| compound | space group | functional | calculated band gap [eV] |
|---|---|---|---|
| Bi4SiSe7 | P-3m1 | HSE06 with spin-orbit coupling | 0.2 |